First-principles data

With r2SCAN meta-GGA, we obtain for Cr3Si-type Mo$_3$Sn a VRH Poisson's ratio of 0.292, a longitudinal wave velocity of the polycrystalline aggregate of 6.110 km s⁻¹, a transverse wave speed c$_T$ in a polycrystalline solid of 3.314 km s⁻¹ and an elastic-constant Debye temperature T$_D$ of 431.9 K.

With r2SCAN meta-GGA, we obtain for ZrCu$_4$Ga [F-43m] a VRH Poisson's ratio of 0.432.

Calculations on Sn$_3$P$_4$ [P-43m] (lattice fixed to that of Ge$_3$P$_4$) with DFT (PBEsol) yield a VRH Poisson's ratio of 0.332, a longitudinal wave velocity of the polycrystalline aggregate of 4.808 km s⁻¹, a transverse wave speed c$_T$ in a polycrystalline solid of 2.410 km s⁻¹ and an elastic-constant Debye temperature T$_D$ of 298.0 K.

Calculations on NaBaHgSb [F-43m] with DFT-LDA yield a VRH Poisson's ratio of 0.343, a longitudinal wave velocity of the polycrystalline aggregate of 2.913 km s⁻¹, a transverse wave speed c$_T$ in a polycrystalline solid of 1.425 km s⁻¹ and an elastic-constant Debye temperature T$_D$ of 154.1 K.